DFT results

| Compound | Space group | Theory | Formation energy [eV per atom] |
|---|---|---|---|
| tetragonal ScYN2 | P4/mmm | LDA | -2.1 |